rhombohedral ordered CdSe0.2Te0.8 (R3m, rhombohedral), -3% equibiaxial strain in (0001), other strain components zero / PBEsol (remark: without LO-TO splitting) / highest Γ-point phonon frequency: 198 1/cm
rhombohedral Ba4As2HBr (R-3m, rhombohedral), (0001) biaxial strain, ε = +1.5% / SevenNet-0 (machine-learned potential) / lowest optical-branch frequency at the BZ center (negative for an imaginary mode): 33.38 1/cm